Simulation summary

crystal & theory & density [g/cm³] & energy above competing phases [meV/atom] & cohesive energy [eV/atom] \\
\hline
dolomite-type SrSn(BO$_3$)$_2$ & r2SCAN+rVV10 & 4.56 & -5 & 6.19 \\